Simulation summary

Q: What does TASK give for C on Si's site near the interface of nitrided SiO2 on 4H-SiC(11-20) (0.9 Å into the 4H-SiC from interface 1, at a site bonded to 1 C + 2 N + 1 O) (remark: one site in one model; one charge is only metastable; the same calculation in HSE06 missed its lab check)?
A: The +1/0 CTL referenced to the 4H-SiC VBM is -0.16 eV, the 0/-1 CTL referenced to the 4H-SiC VBM is 2.97 eV and the -1/-2 CTL referenced to the 4H-SiC VBM is 3.23 eV.